DFT results

Formula	Case	Theory	Remark	Result
α-cristobalite SiO₂(101) slab with a surface concentration of 4.9 F atoms per nm²	etch step (*O)SiF3 + H(g) → *O• + SiHF3(g) (H• breaking the last Si-O back bond, from the Si side; once the site has reacted with 2 HF), simulation cell with a 1.63 nm² cross-section parallel to the surface	transition-state theory on HSE06-D3(BJ)//r2SCAN+rVV10 with a CCSD(T) cluster correction	this method missed its lab check on barriers; semilocal DFT tends to lower or remove radicals' barriers	lg(r/s⁻¹) per free surface site at 25 °C, starting from the gas at a pressure of 1 Torr -42.6; lg(r/s⁻¹) per free surface site at 250 °C, starting from the gas at a pressure of 1 Torr -22.2; lg(r/s⁻¹) per free surface site at 600 °C, starting from the gas at a pressure of 1 Torr -11.4
(2×1) Si(100) with Cl on every dimer atom, one each	etch step (*Si)2(*SiCl)Si• + IF5(g) → (*Si)2(*SiCl)SiF + IF4(g) (the dangling bond taking F from IF5), simulation cell with a 1.18 nm² cross-section parallel to the surface	transition-state theory on HSE06-D3(BJ)//r2SCAN+rVV10 with a CCSD(T) cluster correction	this method missed its lab check on barriers; semilocal DFT tends to lower or remove radicals' barriers	lg(r/s⁻¹) per free surface site at 25 °C, starting from the gas at a pressure of 1 Torr -3.1; lg(r/s⁻¹) per free surface site at 250 °C, starting from the gas at a pressure of 1 Torr -0.8; lg(r/s⁻¹) per free surface site at 600 °C, starting from the gas at a pressure of 1 Torr 0.7; log10 of the rate constant (s⁻¹) from the adsorbed state at 25 °C 4.5; log10 of the rate constant (s⁻¹) from the adsorbed state at 250 °C 8.3; log10 of the rate constant (s⁻¹) from the adsorbed state at 600 °C 10.3